DFT results

aqueous-phase Hf–O bond scission by HF + H₃O⁺ in the HfO₂ model cluster Hf(OH)₃-OHf(OH)₃, 3 additional H2O treated explicitly, pre-associated etchant at 1 mol dm⁻³, initial addition of the new group to the metal as an alternative to the lowest route found by r2SCAN-D4/SMD//B3LYP-D4 (remark: this method missed its lab check; the metal has fewer neighbors than in many solids, so may react far more easily than its film; the metal may hold too few waters; ωB97M-V's barriers on metals are below measured ones; forms with a further bridge, which can be much lower, were left out) → overall free-energy barrier ΔG‡ (25 °C, largest climb from the reactants or any earlier minimum) 49.6 kJ mol⁻¹
a-InGaZnO (In:Ga:Zn = 1:2:1), In atom (bonded to 5 O; 3.80 Å from the defect) at an O vacancy holding two H (charge 0; as two H on metals; the missing O was bonded to 2 Ga and 1 Zn; nearest metals Zn at 1.7 Å, Ga at 1.9 Å, Ga at 2.1 Å, Ga at 3.1 Å and Zn at 3.3 Å) by r2SCAN meta-GGA (remark: not checked against measurements; a learned potential made the glass; with the core hole its sign may differ) → In 1s binding energy shift without final-state effects, relative to the In average in the defect-free film 0.15 eV, initial-state chemical shift of the In 1s XPS binding energy from the same atom's defect-free value 0.08 eV
a-InGaZnO (In:Ga:Zn = 4:2:3), In atom (neighbours O at 2.11, 2.13, 2.19 and 2.23 Å; nearest metal Ga at 3.12 Å; 2.22 Å from the defect) with the most spin in its sphere at an O vacancy with one H 3.1 Å away (charge 0; as H on metal; the missing O was bonded to 1 In, 1 Ga and 2 Zn; the metals nearest to the vacant site are Zn at 1.9 Å, In at 2.2 Å, In at 2.4 Å, Ga at 2.7 Å and Ga at 3.4 Å) by HSE06 on r2SCAN geometries (remark: a learned potential made the glass; it may ionize in a larger cell; this form is never the stable one in HSE06) → Ns↑ − Ns↓ in the atom's PAW sphere 0.123 electrons, p-electron spin moment of the atom within its PAW sphere 0.060 electrons, d-projected spin population within the atomic PAW sphere 0.008 electrons
(111) face of germanium with one hydrogen atom chemisorbed on each outermost atom, band of the Ge-H stretch of GeH bonded to three Ge (4 modes per cell) at the reacting site after the step Ge-H* + MoO2Cl2 → Ge-MoO2Cl* + HCl, 1.2 nm² supercell by rev-vdW-DF2 (remark: the product may have lower forms) → mean length of the bonds involved in the stretch 1.556 Å
reaction Ni(tmeda)Cl₂* + AlH(CH₃)₂* → Ni(tmeda)Cl* + AlH(CH₃)₂Cl* on Al-terminated NiAl(100), tmeda: tetramethylethylenediamine by harmonic transition-state theory on RPBE//rev-vdW-DF2 (remark: the barrier may be far too high, as the path may not begin at the reactant's lowest pose; only an estimate, as no saddle converged) → log10 of the forward rate coefficient in s⁻¹ per surface site at 200 °C, for unit coverages of the reactants 7.2, log10 of the forward rate coefficient in s⁻¹ per surface site at 300 °C, for unit coverages of the reactants 8.1, log10 of the forward rate coefficient in s⁻¹ per surface site at 400 °C, for unit coverages of the reactants 8.7
MgZnSe₂ (P4̄m2), Si-on-Se substitution (Si_Se), alloy with ordered site occupancies by r2SCAN+rVV10 (remark: this charge state isn't settled) → Q_Bader(Si), q = +4 0.79 e, Q_Bader(Si), q = +2 0.45 e, Q_Bader(Si), q = 0 -0.78 e, Q_Bader(Si), q = -1 -1.08 e
HfF₄(100) surface with one added formula unit of HfF₄, ligand transfer F* + BCl3 → Cl* + BFCl2, which hands Cl to the added Hf atom (originally bonded to 6 F), surface unit cell of 1.52 nm² by RPBE//r2SCAN+rVV10 (remark: not checked against measurements) → energy of the most strongly bound state found relative to the separated reactants 0.24 eV, energy change from the most tightly bound state found to the separated products -0.42 eV
gas-phase ion-pair formation e⁻ + AlCl2(NMe2) → AlCl2⁻ + NMe2⁺ (rearranged) + e⁻ by PBE0-D3(BJ)//ωB97X-D3(BJ) (remark: not checked against measurements) → thermochemical threshold at 0 K 7.44 eV
Ge₄Se₃S (P1̄), Pd-on-Ge substitution (Pd_Ge), ordered alloy, Wyckoff position 2i with 1 S and 2 Se neighbors at an average distance of 2.53 Å by r2SCAN+rVV10 with HSE06 band edges (remark: a charge may not be stable) → zero-phonon line (ZPL) for electron capture at q = -1 0.77 eV, Franck-Condon shift dFC for capture of an electron by a center of charge -1 0.43 eV
carbon (Fd3̄m), Sn-vacancy complex (Sn_C–V_C), total magnetic moment 1 μB for q = +1 and 2 μB for q = 0 by HISS (remark: this method missed its lab check) → charge-state transition level (+/0) referenced to the VBM 0.69 eV, donor ionization energy (+/0) 5.33 eV
alpha-alumina, complex formed by a N-on-O substitution and interstitial Cu (N_O–Cuᵢ), charge +3, spin 3/2, about C1 symmetry, nucleus: Cu with 5 O at 1.91 to 1.98 Å, 1 N at 1.93 Å and 1 Al at 2.28 Å, part of the defect, 1.93 Å from the atom with the most spin by DD-PBE0 on HSE06 geometries (remark: not checked against measurements) → CQ(⁶³Cu) 45.7 MHz
amorphous InGaZnO₄ generated with a cooling rate of 3 K/ps, O atom (bonded to 3 In and 1 Ga; 3.32 Å from the defect) at interstitial H (charge +1; as a hydroxyl; nearest metals Zn at 2.3 Å, Zn at 2.4 Å, Zn at 2.5 Å, Ga at 2.6 Å and In at 2.9 Å) by LAK on r2SCAN geometries (remark: such values missed their lab check; a learned potential made the glass; includes a lasting rearrangement of the glass) → ¹⁷O quadrupole coupling constant (C_Q) -2.51 MHz
gallium nitride, interstitial Rh (Rhᵢ), charge 0, spin 1/2, about C1 symmetry, nucleus: N with 4 Ga at 1.91 to 2.12 Å and 1 Rh at 2.29 Å, 2.29 Å from the atom with the most spin by HSE06 hybrid DFT → ¹⁴N principal hyperfine coupling constant (smallest in magnitude) 9.74 MHz, intermediate-magnitude principal value of the ¹⁴N hyperfine tensor 9.83 MHz, ¹⁴N hyperfine A-tensor eigenvalue with the largest absolute value 20.5 MHz, part of the ¹⁴N hyperfine constant a_iso due to core-electron spin polarization -3.15 MHz
amorphous In-Ga-Zn oxide (In:Ga:Zn = 5:1:6), O atom (bonded to 4 Zn; 2.90 Å from the defect) at an O vacancy with one H 3.7 Å away (charge -1; as H on metal; the missing O was bonded to 2 In and 2 Zn; the metals nearest to the vacant site are Zn at 1.8 Å, In at 2.0 Å, Zn at 2.3 Å, In at 2.7 Å and In at 3.4 Å) by r2SCAN meta-GGA (remark: such values missed their lab check; a learned potential made the glass; it may ionize in a larger cell; metals trap two of the electrons, and in HSE06 such forms are almost never as stable as charge +1; the sign means little, as η is near 1) → ¹⁷O quadrupole coupling constant (C_Q) 2.43 MHz, EFG asymmetry parameter η 0.93
niobium diboride (P6/mmm), vacancy-assisted Ni migration, replacing niobium, with a niobium-site vacancy as its partner by PBEsol on r2SCAN geometries (remark: the same calculation in r2SCAN missed its lab check) → extrinsic diffusion activation energy (fixed vacancy concentration) 5.00 eV
Si₂Cl₆ on hydroxylated monoclinic HfO₂(001) with 7.6 bridging OH per nm², coverage 0.95 × 10¹⁴ cm⁻², molecular state by r2SCAN+rVV10 (remark: not checked against measurements; partly dissociated, with a bond stretched by over 18%) → adsorption energy (negative if bound) -2.19 eV